DFT results

Compound	Case	Method	Remark	Result
short-circuited W(110)/Pca2_1-ZrO2(001)/W(110) heterostructure	8 cation planes thick, bcc W strained to fit the film, abrupt single-domain model, polarization counted from cubic fluorite, with 1/2 O removed and 1/2 N added for each outermost cation at its top interface	r²SCAN+rVV10	not checked against measurements	Φ_Bn(P↑) − Φ_Bn(P↓), averaged over both interfaces -0.24 eV; energy per unit area for upward polarization relative to downward 0.00 J/m2; bias V_TE on the top electrode for degenerate ±P states (linear approximation) 0.00 V
elementary step N2H4* → NH2NH* + H* on F-covered Rh(111) with 11.9 preadsorbed F atoms per nm²	1.01 nm² cell	r²SCAN+rVV10//rev-vdW-DF2	not checked against measurements; the slab's lower magnetic state isn't used	reaction energy for separately adsorbed reactants and products 1.26 eV